First-principles data

r2SCAN+rVV10 predicts that one Cu atom on free-standing monolayer 1T-HfS2 with one S vacancy in the upper face (where it lands from above) (remark: the spin state depends on the k-mesh) has a m_Hirshfeld(Cu) of 0.01 μ_B and a total spin moment M_tot of 1 μ_B.

r2SCAN+rVV10 predicts that one Cu atom on free-standing pristine monolayer 1H-WSe2, at 4% biaxial tension (relaxed adsorption geometry) (remark: the spin state depends on the k-mesh) has a m_Hirshfeld(Cu) of 0.01 μ_B and a total spin moment M_tot of 1 μ_B.

r2SCAN+rVV10 predicts that one Cu atom on free-standing pristine monolayer 1H-MoS2, at 4% biaxial tension (relaxed adsorption geometry) (remark: the spin state depends on the k-mesh) has a m_Hirshfeld(Cu) of 0.01 μ_B and a total spin moment M_tot of 1 μ_B.

r2SCAN+rVV10 predicts that Cu single atom on pristine GaSe monolayer, free-standing (at the top of the penetration barrier) (remark: the spin state depends on the k-mesh) has a m_Hirshfeld(Cu) of 0.11 μ_B and a total spin moment M_tot of 1 μ_B.

r2SCAN+rVV10 gives single Cu adatom on a free-standing pristine 1T-HfSe2 monolayer (at the top of the penetration barrier) (remark: the spin state depends on the k-mesh) a m_Hirshfeld(Cu) of 0.01 μ_B and a total spin moment M_tot of 1 μ_B.

r2SCAN+rVV10 predicts that one Cu atom on a free-standing octahedral (1T) PtSe2 monolayer missing one Se atom from its upper face (at the top of the penetration barrier) (remark: the spin state depends on the k-mesh; the highest hop lies on one face, not in the crossing) has a m_Hirshfeld(Cu) of 0.12 μ_B and a total spin moment M_tot of 1 μ_B.